According to PBEsol, RuO2 [P4_2/mnm, tetragonal] has a lattice constant a of 4.466 Å, a lattice constant c of 3.094 Å, a density of 7.161 g/cm³, a mean distance to the nearest neighbour of 1.933 Å, a shortest distance from Ru to its first shell of neighbours of 1.933 Å and a longest distance from Ru to its first shell of neighbours of 1.973 Å. Experimentally, it has a = 4.51, c = 3.11 Å (tetragonal) and a density of 6.97 g/cm³ (tetragonal, relative density).

At the PET-OMat-S (machine-learned potential) level, MnCoPd3Ni3 [P4mm] shows an elastic constant C44 of 101.9 GPa.